Computed values

Within DFT (r2SCAN), LaIr2Si (No. 141) is found to have an ω_p of 2.17 eV, a v_F,rms of 3.13 ×10⁵ m/s, a bulk resistivity × electron mean free path of 34.5 ×10⁻¹⁶ Ω m², a minimum plasma frequency of 1.87 eV, a maximum Drude plasma frequency of 2.30 eV and a ρλ along the most favorable axis of 30.6 ×10⁻¹⁶ Ω m². Within DFT (r2SCAN), TiP3TeO12 (No. 161) is found to have an ω_p of 1.77 eV, a v_F,rms of 4.19 ×10⁵ m/s, a bulk resistivity × electron mean free path of 69.3 ×10⁻¹⁶ Ω m², a minimum plasma frequency of 1.74 eV, a maximum Drude plasma frequency of 1.83 eV and a ρλ along the most favorable axis of 66.2 ×10⁻¹⁶ Ω m². Within DFT (r2SCAN), Ca3Pt4Sn4 (I-43m) is found to have an ω_p of 3.23 eV, a v_F,rms of 4.43 ×10⁵ m/s and a bulk resistivity × electron mean free path of 22.5 ×10⁻¹⁶ Ω m². Y3Ni5Si (No. 74) was studied in DFT (r2SCAN), where its ω_p equals 2.76 eV, its v_F,rms equals 2.83 ×10⁵ m/s, its bulk resistivity × electron mean free path equals 19.8 ×10⁻¹⁶ Ω m², its minimum plasma frequency equals 2.27 eV, its maximum Drude plasma frequency equals 3.48 eV and its ρλ along the most favorable axis equals 12.9 ×10⁻¹⁶ Ω m². Within DFT (r2SCAN), RbEu2F8 (No. 12) is found to have an ω_p of 0.41 eV, a v_F,rms of 0.30 ×10⁵ m/s, a bulk resistivity × electron mean free path of 98.1 ×10⁻¹⁶ Ω m², a minimum plasma frequency of 0.06 eV, a maximum Drude plasma frequency of 0.63 eV and a ρλ along the most favorable axis of 42.2 ×10⁻¹⁶ Ω m². Within DFT (r2SCAN), Ti4SbAsN2 (No. 187) is found to have an ω_p of 3.92 eV, a v_F,rms of 3.87 ×10⁵ m/s, a bulk resistivity × electron mean free path of 13.9 ×10⁻¹⁶ Ω m², a minimum plasma frequency of 3.78 eV, a maximum Drude plasma frequency of 3.99 eV and a ρλ along the most favorable axis of 12.9 ×10⁻¹⁶ Ω m². Cs2RbAgBr5 (Cmc21) was studied in r2SCAN+rVV10, where its ω_p equals 1.20 eV, its v_F,rms equals 3.04 ×10⁵ m/s, its bulk resistivity × electron mean free path equals 121 ×10⁻¹⁶ Ω m², its minimum plasma frequency equals 0.13 eV, its maximum Drude plasma frequency equals 2.06 eV and its ρλ along the most favorable axis equals 41.9 ×10⁻¹⁶ Ω m². Mg3Pd4Ga7 (No. 12) was studied in DFT (r2SCAN), where its ω_p equals 4.94 eV, its v_F,rms equals 7.54 ×10⁵ m/s, its bulk resistivity × electron mean free path equals 16.1 ×10⁻¹⁶ Ω m², its minimum plasma frequency equals 4.14 eV, its maximum Drude plasma frequency equals 5.53 eV and its ρλ along the most favorable axis equals 12.8 ×10⁻¹⁶ Ω m². BaCrS3 (No. 8) was studied in DFT (r2SCAN), where its ω_p equals 0.94 eV, its v_F,rms equals 1.06 ×10⁵ m/s, its bulk resistivity × electron mean free path equals 68.2 ×10⁻¹⁶ Ω m², its minimum plasma frequency equals 0.61 eV, its maximum Drude plasma frequency equals 1.26 eV and its ρλ along the most favorable axis equals 44.4 ×10⁻¹⁶ Ω m². Na2MnInSe4 (No. 10) was studied in DFT (r2SCAN), where its ω_p equals 1.56 eV, its v_F,rms equals 3.13 ×10⁵ m/s, its bulk resistivity × electron mean free path equals 67.4 ×10⁻¹⁶ Ω m², its minimum plasma frequency equals 0.93 eV, its maximum Drude plasma frequency equals 1.83 eV and its ρλ along the most favorable axis equals 51.8 ×10⁻¹⁶ Ω m². Sc4Pd4Pt5 (No. 87) was studied in DFT (r2SCAN), where its ω_p equals 3.28 eV, its v_F,rms equals 4.32 ×10⁵ m/s, its bulk resistivity × electron mean free path equals 21.4 ×10⁻¹⁶ Ω m², its minimum plasma frequency equals 3.27 eV, its maximum Drude plasma frequency equals 3.29 eV and its ρλ along the most favorable axis equals 20.6 ×10⁻¹⁶ Ω m². Within DFT (r2SCAN), Sc3Ni3Ga (No. 63) is found to have an ω_p of 3.20 eV, a v_F,rms of 3.11 ×10⁵ m/s, a bulk resistivity × electron mean free path of 16.7 ×10⁻¹⁶ Ω m², a minimum plasma frequency of 2.17 eV, a maximum Drude plasma frequency of 4.55 eV and a ρλ along the most favorable axis of 8.92 ×10⁻¹⁶ Ω m².